Calculated properties

formula; symmetry; theory; remark; net moment [μB per atom]
Mn6C; Cmcm; r²SCAN; the magnetic order is undecided; 0.06
Pt2MnCa2; Immm; r²SCAN; -; 0.00